Formula; Symmetry; Theory; CIELAB lightness L*; CIELAB a* (+ red, − green); Colour coordinate b*; Chroma (C*ab)
Ti2NbGe6; C222; r²SCAN; 79; 0.00; 0.00; 0.00
monoclinic AuSn4Sb2 (gold tin antimonide); C2/m; r2SCAN+rVV10; 82; 2; 1; 2